Calculated properties

r2SCAN on r2SCAN+rVV10 geometries run on low-cristobalite SiO2 (101) facet terminated by single silanols at 4.9/nm², C atom (in C6H16HfN2O; bonded to 2 H, N and C; one of 2 alike) of the adsorbed product of the step O-Hf(NEtMe)3* + O → O-HfO(NEtMe)2* + NEtMe (earlier: Hf(NEtMe)4 binds at O-H and loses NEtMe as HNEtMe), surface concentration Γ = 0.61 nm⁻² (remark: the product may have lower forms) finished: ground-state Bader charge of C = 0.38 e, q_Bader(C) with the core hole (hole charge included) = -0.72 e, Bader electrons gained by the adsorbate upon core-hole creation (overestimates the charge transfer) = 0.10, range (max − min) of C 1s shifts over like atoms in the initial-state approximation = 0.16 eV
r2SCAN run on 4H-SiC (P63mc), Cl on C's site next to Mg on Si's site, 4H polytype, charge +1, on the C site with 4 Si at 1.89 Å and the Si site with 4 C at 1.89 to 1.90 Å, atom: C with 3 Si at 1.81 to 1.83 Å and 1 Mg at 2.01 Å, 2.0 Å from the defect finished: ground-state Bader charge of C = -2.75 e, Bader charge difference Δq of C (defective minus pristine crystal) = -0.02 e
r2SCAN on r2SCAN+rVV10 geometries run on OH-terminated α-Al2O3(0001) with terminal and bridging OH densities of 5.1 and 5.1 nm⁻², respectively, C atom (in C9H17N2Zr; bonded to H, 2 C and Zr; one of 5 alike) of the adsorbed product of the step O-H* + ZrCp(NMe2)3 → O-Zr(C5H5)(NMe2)2* + HNMe2, surface concentration Γ = 0.73 nm⁻² (remark: the product may have lower forms) finished: ground-state Bader charge of C = -0.20 e, q_Bader(C) with the core hole (hole charge included) = -1.29 e, Bader electrons gained by the adsorbate upon core-hole creation (overestimates the charge transfer) = 0.08, range (max − min) of C 1s shifts over like atoms in the initial-state approximation = 0.17 eV
r2SCAN on r2SCAN+rVV10 geometries run on clean (111) surface of copper, C atom (bonded to 3 H and O; one of 4 alike) of intact adsorbed Ti(OMe)4, surface concentration Γ = 1.14 nm⁻² finished: ground-state Bader charge of C = 0.48 e, range (max − min) of C 1s shifts over like atoms in the initial-state approximation = 0.08 eV
r2SCAN on r2SCAN+rVV10 geometries run on Si(100)(2×1) with 0.5 ML OH and 0.5 ML H paired on each dimer, with OH confined to one side of the row, C atom (in a molecule with no bond to the surface; bonded to 2 H and 2 C; one of 2 alike) of intact adsorbed BuNH2, surface concentration Γ = 0.85 nm⁻² (remark: the surface is metastable, as it has a lower form) finished: ground-state Bader charge of C = 0.09 e, q_Bader(C) with the core hole (hole charge included) = -1.03 e, Bader electrons gained by the adsorbate upon core-hole creation (overestimates the charge transfer) = 0.07